With PET-OMat-S (machine-learned potential), we obtain for Ag7AuCuSn2 (space group Cm) an enthalpy of formation of -0.01 eV per atom.
Calculations on Cu2ZnSiS2Se2 (space group C2, no. 5) with r2SCAN yield an enthalpy of formation of -0.58 eV per atom.
Calculations on β-OsP4 (space group P-1) with PBEsol yield an enthalpy of formation of -0.45 eV per atom.
With PBEsol, we obtain for NbAuSe2 (space group P63/mmc) an enthalpy of formation of -0.60 eV per atom.
Calculations on zirconium titanium nitride (ZrTiN) (space group Pmmn, no. 59) with rVV10 (remark: doubtful: it includes the strain energy of another functional's geometry) yield an enthalpy of formation of -1.24 eV per atom.
Calculations on intermetallic ScAuAl (space group P-62c, no. 190) with AM05 (remark: doubtful: it includes the strain energy of another functional's geometry) yield an enthalpy of formation of -0.77 eV per atom.
Calculations on potassium palladium mercury chloride (K2PdHg2Cl8) (space group C2/m, no. 12) with optB88-vdW (remark: doubtful: it includes the strain energy of another functional's geometry) yield an enthalpy of formation of -1.20 eV per atom.
Calculations on Cu3AgZn2Si2S8 (space group C2) with r2SCAN yield an enthalpy of formation of -0.66 eV per atom.
Calculations on intermetallic VPt12Zn3 (space group P4/mmm, no. 123) with PET-OMat-S (machine-learned potential) yield an enthalpy of formation of -0.39 eV per atom.
With OFR2, we obtain for americium(III) chloride (space group P63/m, no. 176) (remark: doubtful: it includes the strain energy of another functional's geometry) an enthalpy of formation of -2.21 eV per atom. Experiment gives it a formation enthalpy of -249.2 kcal/mol (298 K).
With MS-PBEl, we obtain for intermetallic VPd5 (space group Cmmm, no. 65) (remark: doubtful: it includes the strain energy of another functional's geometry) an enthalpy of formation of -0.26 eV per atom.
Calculations on W3Se4STe (space group Cm, no. 8) with vdW-DF (remark: doubtful: it includes the strain energy of another functional's geometry) yield an enthalpy of formation of -0.35 eV per atom.
With LDA, we obtain for intermetallic La2Ni2Au (space group Cmmm, no. 65) (remark: doubtful: it includes the strain energy of another functional's geometry) an enthalpy of formation of -0.48 eV per atom.
Calculations on intermetallic BaBi3 (space group C2/m, no. 12) with HSE06 (remark: doubtful: it includes the strain energy of another functional's geometry) yield an enthalpy of formation of -0.55 eV per atom.
Calculations on intermetallic IrNiCuAl (space group F-43m, no. 216) with PBEsol yield an enthalpy of formation of -0.38 eV per atom.
With HSE06, we obtain for lutetium copper oxide (LuCuO2) (space group R-3m, no. 166) an enthalpy of formation of -2.50 eV per atom.